Calculated properties

Calculations on the (001) surface of La3NPSb [P2_1/m] (film 9.2 angstroms in thickness) with DFT-HSE06 yield a calculated energy band gap of 0.44 eV.